First-principles data

freestanding (011)-oriented Hf0.5Zr0.5O2 thin film 8 cation layers thick, cut from the ferroelectric orthorhombic Pca2_1 phase, polar along c, Hf and Zr ordered in alternate layers, after adsorption of 3 H2O on each face of the 37 Å² cell by r2SCAN+rVV10 (remark: not checked against measurements) → bulk-normalized polar displacement at the slab center (component along the bulk polarization) 67 %, magnitude of the in-plane cation–anion polar displacement at the film center 0.205 Å, mid-slab polar offset of cations from anions in the direction of the positive surface 0.071 Å
wurtzite ZnO (10-10) slab model (space group P63mc, 6 cation layers, no substrate), 2×1 cell, with 2 × (O replaced by 2 F) on each face per 34 Å² cell by r2SCAN+rVV10 (remark: not checked against measurements) → bulk-normalized polar displacement at the slab center (component along the bulk polarization) 100 %, magnitude of the in-plane cation–anion polar displacement at the film center 0.626 Å, magnitude of the out-of-plane cation–anion polar displacement at the film center 0.000 Å
freestanding (111)-oriented ZrO2 thin film 5 cation layers thick, cut from the ferroelectric orthorhombic Pca2_1 phase, polar c axis, NH2⁻ groups added to the positive face and H⁺ ions to the negative face, 1 of each per 46 Å² surface cell by r2SCAN+rVV10 (remark: not checked against measurements) → bulk-normalized polar displacement at the slab center (component along the bulk polarization) 103 %, magnitude of the in-plane cation–anion polar displacement at the film center 0.237 Å, mid-slab polar offset of cations from anions in the direction of the positive surface 0.181 Å
wurtzite GaN (11-20) slab model (space group P63mc, 10 cation layers, no substrate), after in-plane lattice relaxation, areas referred to the as-cut slab, bare surfaces by r2SCAN+rVV10 (remark: not checked against measurements) → bulk-normalized polar displacement at the slab center (component along the bulk polarization) 100 %, magnitude of the in-plane cation–anion polar displacement at the film center 0.641 Å, magnitude of the out-of-plane cation–anion polar displacement at the film center 0.000 Å
free-standing cubic (P-43m) HfO2(111) slab with 5 cation layers, at -6% biaxial strain, bare, held to its symmetry by r2SCAN+rVV10 (remark: not checked against measurements; keeps its phase only while its symmetry is held) → bulk-normalized polar displacement at the slab center (component along the bulk polarization) 12 %